Calculated properties

formula; symmetry; theory; result
MoFe₃Pt₄; No. 51; DFT (r2SCAN); electronic density of states N(E_F) with SO coupling 0.48 per eV per atom
K₂CdBiH; No. 11; r²SCAN+rVV10; "b-axis electron effective mass 0.10 m₀; electron effective mass at 20° from the normal to the bc plane 0.55 m₀; effective electron mass at 20° to the c direction 2.7 m₀"
Nb₄WIr₅; No. 123; DFT (r2SCAN); D(E_F) 0.74 per eV per atom
AgC₂N₂H₄S; No. 2; r²SCAN+rVV10; "B/G ratio 2.91; speed of sound (longitudinal) 3.51 km/s; sound velocity v_T (shear mode) 1.70 km/s; mean sound velocity v_m 1.91 km/s; Debye temperature θ_D 252 K; amorphous limit of the lattice thermal conductivity 0.76 W/m-K"